[HSE06 hybrid DFT] K₄MnBr₆ (R3̄c): calculated minimum direct energy gap = 5.07 eV
[r2SCAN meta-GGA] Rb₂Pd₄U₆S₁₇ (P4/mnc): calculated minimum direct energy gap = 0.32 eV, calculated SOC-corrected band gap = 0.22 eV
[r2SCAN meta-GGA] GaPO3Se (P1): calculated minimum direct energy gap = 3.59 eV
[HSE06 hybrid DFT] Ruddlesden–Popper bilayer strontium ruthenate (Ccce): calculated minimum direct energy gap = 1.00 eV
[HSE06 hybrid DFT] TmAcNpO₆ (P3̄1c) (remark: 4f levels left out): calculated minimum direct energy gap = 3.95 eV
[HSE06 hybrid DFT] RbNaLi₆Si₂O₈ (C2/m): calculated minimum direct energy gap = 6.68 eV, calculated SOC-corrected band gap = 6.63 eV
[HSE06 hybrid DFT] LiBiOS (Pca2₁): calculated minimum direct energy gap = 1.41 eV, calculated SOC-corrected band gap = 0.78 eV, calculated direct band gap with SOC = 0.81 eV
[HSE06 hybrid DFT] Ca₃Pm₂UAs₆ (C2/m) (remark: 4f levels left out): calculated minimum direct energy gap = 1.13 eV, calculated SOC-corrected band gap = 1.02 eV, calculated direct band gap with SOC = 1.03 eV
[HSE06 hybrid DFT] Na₃USn₂S₆ (C2/m): calculated minimum direct energy gap = 1.61 eV
[HSE06 hybrid DFT] Mg₆MnO₈ (Fm3̄m): calculated minimum direct energy gap = 4.66 eV
[HSE06 hybrid DFT] Rb₃TaH₈ (C2/c): calculated minimum direct energy gap = 3.67 eV, calculated SOC-corrected band gap = 3.64 eV, calculated direct band gap with SOC = 3.64 eV
[r2SCAN+U] CaMn₂(P₂O₇)₂ (P1): calculated minimum direct energy gap = 1.66 eV
[GW (G₀W₀@r2SCAN)] KLi₃PbO₄ (P1̄): calculated minimum direct energy gap = 3.82 eV, quasi-particle pole strength at the valence band top = 0.73, quasiparticle residue at the bottom of the conduction band = 0.79, calculated SOC-corrected band gap = 3.76 eV, calculated direct band gap with SOC = 3.84 eV
[HSE06 hybrid DFT] LiUBr₄ (C2/m): calculated minimum direct energy gap = 2.21 eV
[r2SCAN+rVV10] Rb₃Ce₃HfS₈ (R3̄m): calculated minimum direct energy gap = 0.54 eV, calculated SOC-corrected band gap = 0.50 eV
[r2SCAN meta-GGA] Cs₂RbRuO₄ (C2): calculated minimum direct energy gap = 0.93 eV
[r2SCAN meta-GGA] Rb5Hf2F13 (C2/m): calculated minimum direct energy gap = 7.06 eV, calculated SOC-corrected band gap = 7.02 eV
[HSE06 hybrid DFT] NaBa2CeF8 (I-4m2): calculated minimum direct energy gap = 4.70 eV
[r2SCAN+rVV10] K₂Ce₂VS₆ (C2/m): calculated minimum direct energy gap = 0.36 eV
[HSE06 hybrid DFT] potassium cobalt formate (C2/c): calculated minimum direct energy gap = 4.68 eV
[HSE06 hybrid DFT] TlPdPuSe₃ (Cmcm): calculated minimum direct energy gap = 0.40 eV
[HSE06 hybrid DFT] RhSeF (P3m1): calculated minimum direct energy gap = 2.78 eV, calculated SOC-corrected band gap = 1.70 eV
[r2SCAN meta-GGA] Na₂SrCeO₄ (P2/m): calculated minimum direct energy gap = 2.46 eV
[HSE06 hybrid DFT] Ca₃Cu₂O₄I₂ (I4/mmm): calculated minimum direct energy gap = 2.19 eV, calculated SOC-corrected band gap = 2.18 eV
[r2SCAN+rVV10] Sr3In2As4 (C2/c): calculated minimum direct energy gap = 1.04 eV
[HSE06 hybrid DFT] NaCrGe₂Cl₈ (P1̄): calculated minimum direct energy gap = 2.99 eV
[HSE06 hybrid DFT] Ga2Br2Cl (P-1): calculated minimum direct energy gap = 2.64 eV, calculated SOC-corrected band gap = 2.38 eV
[r2SCAN+rVV10] CsBiCuBr₆ (P1): calculated minimum direct energy gap = 0.77 eV, calculated SOC-corrected band gap = 0.58 eV
[HSE06 hybrid DFT] Sr₄AsI₅ (C2/m): calculated minimum direct energy gap = 2.63 eV, calculated SOC-corrected band gap = 2.56 eV, calculated direct band gap with SOC = 2.59 eV
[HSE06 hybrid DFT] AgHg₄F₁₀ (C2/m): calculated minimum direct energy gap = 2.55 eV, calculated SOC-corrected band gap = 2.53 eV
[HSE06 hybrid DFT] indium niobate (P2/c): calculated minimum direct energy gap = 4.94 eV, calculated SOC-corrected band gap = 4.81 eV
[HSE06 hybrid DFT] NaLiTl2Cl8 (I-4): calculated minimum direct energy gap = 3.28 eV, calculated SOC-corrected band gap = 3.27 eV, calculated direct band gap with SOC = 3.27 eV